{"formula": "dissociative electron capture by gaseous HfF4 to give HfF3 + F⁻", "xc": "ωB97M-V//ωB97X-D3(BJ)", "remark": "not checked against measurements", "thermodynamic threshold energy at 0 K [eV]": 3.60}
{"formula": "the gas-phase dissociative ionization e⁻ + GeH2(thf) → GeH2⁺ (as loosely held pieces) + THF + 2 e⁻", "case": "thf: tetrahydrofuran", "xc": "PBE0-D3(BJ)//ωB97X-D3(BJ)", "remark": "not checked against measurements", "thermodynamic threshold energy at 0 K [eV]": 9.57}
{"formula": "the gas-phase dissociative electron attachment e⁻ + Al(CH2Ph)Cl2 → Al(CH2Ph)Cl⁻ + Cl", "xc": "r2SCAN-D4//ωB97X-D3(BJ)", "remark": "not checked against measurements", "thermodynamic threshold energy at 0 K [eV]": 3.31}
{"formula": "the gas-phase dissociative electron attachment e⁻ + WF5(NHMe) → WF5 + NHMe⁻", "xc": "r2SCAN-D4//ωB97X-D3(BJ)", "remark": "not checked against measurements", "thermodynamic threshold energy at 0 K [eV]": 3.18}
{"formula": "gas-phase DEA reaction e⁻ + BiI → Bi⁻ + I", "xc": "PBE0-D3(BJ)//ωB97X-D3(BJ)", "remark": "not checked against measurements", "thermodynamic threshold energy at 0 K [eV]": 1.11}
{"formula": "gas-phase dissociative ionization e⁻ + Si(NMe2)3(NEtMe) → Si(NMe2)2(NEtMe)⁺ + NMe2 + 2 e⁻", "xc": "B2GP-PLYP-D3(BJ)//ωB97X-D3(BJ)", "remark": "not checked against measurements", "thermodynamic threshold energy at 0 K [eV]": 8.98}
{"formula": "dissociative (e,2e) reaction of gas-phase ZnFBr leading to neutral ZnF and the Br⁺ ion", "xc": "ωB97M-V//ωB97X-D3(BJ)", "remark": "not checked against measurements", "thermodynamic threshold energy at 0 K [eV]": 15.50}
{"formula": "gas-phase dissociative ionization e⁻ + GeMe3(NH2) → GeMe2(NH2)⁺ + CH3 + 2 e⁻", "xc": "PBE0-D3(BJ)//ωB97X-D3(BJ)", "remark": "not checked against measurements", "thermodynamic threshold energy at 0 K [eV]": 9.17}
{"formula": "gas-phase EI fragmentation MnH(CO) + e⁻ → [Mn(CO)]⁺ + H + 2e⁻", "xc": "CCSD(T)//ωB97X-D3(BJ)", "remark": "not checked against measurements; spin-contaminated", "thermodynamic threshold energy at 0 K [eV]": 8.97}
{"formula": "the gas-phase dissociative ionization e⁻ + InH2(NH2) → InH2 + NH2⁺ + 2 e⁻", "xc": "r2SCAN-D4//ωB97X-D3(BJ)", "remark": "not checked against measurements", "thermodynamic threshold energy at 0 K [eV]": 14.16}
{"formula": "dissociative ionization of gaseous Re(OH)3 to Re(OH)2⁺ + OH + 2e⁻ by electron impact", "xc": "CCSD(T)//ωB97X-D3(BJ)", "remark": "not checked against measurements; includes a large, rough spin-orbit shift; a ground state's spin is unsure", "thermodynamic threshold energy at 0 K [eV]": 11.64}
{"formula": "dissociative electron capture by gaseous SeO3 to give SeO2 + O⁻", "xc": "ωB97M-V//ωB97X-D3(BJ)", "remark": "not checked against measurements", "thermodynamic threshold energy at 0 K [eV]": 0.47}
{"formula": "gas-phase dissociative ionization e⁻ + Hhfac → CF3C(OH)CHCO + CF3⁺ + 2 e⁻", "case": "parent molecule: hexafluoroacetylacetone (enol)", "xc": "B2GP-PLYP-D3(BJ)//ωB97X-D3(BJ)", "remark": "this method's mean absolute error is over its lab check's limit", "thermodynamic threshold energy at 0 K [eV]": 12.71}
{"formula": "reaction RhH(PF3)2(g) + e⁻ → RhH(PF3)(g) + PF3⁻(g)", "xc": "ωB97M-V//ωB97X-D3(BJ)", "remark": "not checked against measurements", "thermodynamic threshold energy at 0 K [eV]": 1.81}
{"formula": "reaction Zn(GeH3)Cl(g) + e⁻ → ZnCl(g) + GeH3⁻(g)", "xc": "PBE0-D3(BJ)//ωB97X-D3(BJ)", "remark": "not checked against measurements", "thermodynamic threshold energy at 0 K [eV]": 1.34}
{"formula": "gas-phase dissociative ionization e⁻ + acnac → CH3C(O)CHC(CH3)N + CH3⁺ + 2 e⁻", "case": "parent molecule: the neutral radical of the 4-methylamino-3-penten-2-onato ligand", "xc": "CCSD(T)//ωB97X-D3(BJ)", "remark": "not checked against measurements", "thermodynamic threshold energy at 0 K [eV]": 12.85}
{"formula": "gas-phase dissociative electron attachment e⁻ + GeMe(OMe)2 → GeMe(OMe)⁻ + OCH3", "xc": "B2GP-PLYP-D3(BJ)//ωB97X-D3(BJ)", "remark": "not checked against measurements", "thermodynamic threshold energy at 0 K [eV]": 1.85}
{"formula": "the gas-phase dissociative ionization e⁻ + AlMe2I → AlMe2 + I⁺ + 2 e⁻", "xc": "CCSD(T)//ωB97X-D3(BJ)", "remark": "not checked against measurements", "thermodynamic threshold energy at 0 K [eV]": 13.99}
{"formula": "gas-phase dissociative ionization e⁻ + GeH2(OMe2) → GeH2⁺ (as loosely held pieces) + Me2O + 2 e⁻", "xc": "CCSD(T)//ωB97X-D3(BJ)", "remark": "not checked against measurements", "thermodynamic threshold energy at 0 K [eV]": 9.58}
{"formula": "gas-phase EI fragmentation MgF(OH) + e⁻ → [Mg(OH)]⁺ + F + 2e⁻", "xc": "CCSD(T)//ωB97X-D3(BJ)", "remark": "not checked against measurements", "thermodynamic threshold energy at 0 K [eV]": 13.48}
{"formula": "gas-phase dissociative electron attachment e⁻ + Ni(C2Me2)(CO)3 → Ni(CO)3⁻ + MeC≡CMe", "case": "C2Me2: 2-butyne", "xc": "r2SCAN-D4//ωB97X-D3(BJ)", "remark": "not checked against measurements", "thermodynamic threshold energy at 0 K [eV]": -0.68}
{"formula": "gas-phase dissociative ionization e⁻ + RuCp(allyl) → Ru(allyl)⁺ + Cp + 2 e⁻", "xc": "B2GP-PLYP-D3(BJ)//ωB97X-D3(BJ)", "remark": "not checked against measurements", "thermodynamic threshold energy at 0 K [eV]": 11.29}
{"formula": "gas-phase dissociative ionization e⁻ + WOCl4(OMe2) → WOCl3(OMe2) + Cl⁺ + 2 e⁻", "xc": "B2GP-PLYP-D3(BJ)//ωB97X-D3(BJ)", "remark": "not checked against measurements", "thermodynamic threshold energy at 0 K [eV]": 15.63}
{"formula": "gas-phase ion-pair formation e⁻ + IrCp(NH3) → Ir(NH3)⁺ + Cp⁻ + e⁻", "xc": "PBE0-D3(BJ)//ωB97X-D3(BJ)", "remark": "not checked against measurements", "thermodynamic threshold energy at 0 K [eV]": 8.63}